Computed values

[r²SCAN] Sr2Au3Ge5 (space group Ibam): mean Bader basin volume (Sr) = 19.0 Å³, mean Bader basin volume (Au) = 25.7 Å³, mean Bader basin volume (Ge) = 20.2 Å³